Calculated properties

According to strained cells' stresses (r²SCAN), In₂SbP (I4̄2d) (temperature: 300, bands: hse06, carriers: electrons, doping: 19) has a longitudinal modulus, as AMSET was given it of 92 GPa.
According to r2SCAN, inverse spinel dizinc stannate (Imma) (temperature: 300, carriers: electrons, doping: 19) has a longitudinal modulus, as AMSET was given it of 250 GPa.
According to strained cells' stresses (r²SCAN+rVV10), Sb3AsS6 (Pmc21) (temperature: 300, carriers: electrons, doping: 19) has a longitudinal modulus, as AMSET was given it of 50 GPa.
At the strained cells' stresses (r²SCAN+rVV10) level, CuIn3Se5 (P1) (temperature: 300, carriers: electrons, doping: 19) shows a longitudinal modulus, as AMSET was given it of 63 GPa.
At the r2SCAN level, Cu₂CdGeSeS₃ (Cm) (temperature: 300, carriers: electrons, doping: 19) shows a longitudinal modulus, as AMSET was given it of 112 GPa.
According to r2SCAN, HfTiO4 (P-1) (temperature: 300, carriers: electrons, doping: 19) has a longitudinal modulus, as AMSET was given it of 283 GPa.